Computed values

Q: What does rev-vdW-DF2//r2SCAN+rVV10 give for a neutral C atom on Si's site in H-passivated Si(110) (1.25 nm² supercell) (remark: r2SCAN+rVV10 missed its lab check)?
A: The energy change on moving the atom from the sixth layer to the top layer is -1.15 eV, the segregation energy from the sixth atomic layer to the second atomic layer, negative if favourable is -0.41 eV, the total-energy difference E_3rd layer − E_6th layer is -0.10 eV and the segregation energy from the sixth to the fourth atomic layer, negative if favourable is -0.04 eV.

Task: estimate the r2SCAN+rVV10 result for a neutral Si atom on Ga's site in clean GaN(10-10), strained by +3.0% in its plane (1.40 nm² cell) (remark: this method missed its lab check; may include the trapping of the dopant's carrier).
Answer: energy change on moving the atom from the sixth layer to the top layer -0.15 eV, segregation energy from the sixth atomic layer to the second atomic layer, negative if favourable -0.93 eV, total-energy difference E_3rd layer − E_6th layer -0.05 eV and segregation energy from the sixth to the fourth atomic layer, negative if favourable -0.20 eV